r²SCAN run on Cu3Sb0.125As0.875S4 [I-42m], random alloy finished: average Sb–S bond length = 2.41 angstrom, average As–S bond length = 2.26 angstrom
r2SCAN+rVV10 run on Mg0.257Cd0.743Te [F-43m, #216], randomly substituted solid solution finished: average Cd–Te bond length = 2.82 angstrom, average Mg–Te bond length = 2.79 angstrom
r2SCAN+rVV10 run on Mg0.25Zn0.75Se [P63mc], random alloy finished: average Mg–Se bond length = 2.55 angstrom, average Zn–Se bond length = 2.45 angstrom
r²SCAN run on LaNi0.5Pd0.5Ge2 [Cmcm, #63], randomly substituted solid solution finished: average Pd–Ge bond length = 2.52 angstrom, average Ni–Ge bond length = 2.40 angstrom
r²SCAN run on Cr0.5Mo0.5Si2 [P6222, #180], randomly substituted solid solution finished: average Mo–Si bond length = 2.58 angstrom, average Cr–Si bond length = 2.54 angstrom
r2SCAN+rVV10 run on AgAlTeS [I-42d, #122], randomly substituted solid solution finished: average Ag–Te bond length = 2.78 angstrom, average Ag–S bond length = 2.60 angstrom, average Al–Te bond length = 2.60 angstrom, average Al–S bond length = 2.28 angstrom
r2SCAN+rVV10 run on GeO0.062Se1.938 [I-42d, #122], randomly substituted solid solution finished: average Ge–Se bond length = 2.37 angstrom, average Ge–O bond length = 1.79 angstrom
r²SCAN run on V0.25Ta0.75B2 [P6/mmm], random alloy finished: average V–B bond length = 2.38 angstrom, average Ta–B bond length = 2.41 angstrom
r²SCAN run on Al0.75Ga1.25O3 [R-3c, #167], randomly substituted solid solution finished: average Ga–O bond length = 1.99 angstrom, average Al–O bond length = 1.93 angstrom
r2SCAN+rVV10 run on ZnGe0.625Sn0.375As2 [I-42d, #122], randomly substituted solid solution finished: average Sn–As bond length = 2.60 angstrom, average Ge–As bond length = 2.45 angstrom
r²SCAN run on Gd2Si0.625Ge0.375O5 [P21/c], random alloy finished: average Si–O bond length = 1.63 angstrom, average Ge–O bond length = 1.75 angstrom
r2SCAN+U run on MgV0.5Cr1.5O4 [Fd-3m], random alloy finished: average V–O bond length = 2.03 angstrom, average Cr–O bond length = 2.00 angstrom
r²SCAN run on BaCr0.5Ru1.5As2 [I4/mmm, #139], randomly substituted solid solution finished: average Ru–As bond length = 2.43 angstrom, average Cr–As bond length = 2.50 angstrom
r²SCAN run on GaAs0.109P0.891 [F-43m, #216], randomly substituted solid solution finished: average Ga–P bond length = 2.36 angstrom, average Ga–As bond length = 2.43 angstrom
r²SCAN run on ZnGe0.75Si0.25N2 [Pna21, #33], randomly substituted solid solution finished: average Si–N bond length = 1.76 angstrom, average Ge–N bond length = 1.86 angstrom
r²SCAN run on Mo0.25W0.75 [Im-3m, #229], randomly substituted solid solution finished: mean separation between nearest-neighbor tungsten atoms = 2.74 angstrom, average W–Mo bond length = 2.74 angstrom, mean separation between nearest-neighbor molybdenum atoms = 2.74 angstrom